DFT results

MS-PBEl gives tetragonal In2N4ScY (space group No. 123) (ε_biax = +3.6% in the (001) plane, all other strains zero) an energy relative to the unstrained structure of 34.05 meV/atom and a mean in-plane normal stress in the tension-positive convention of 11.49 GPa.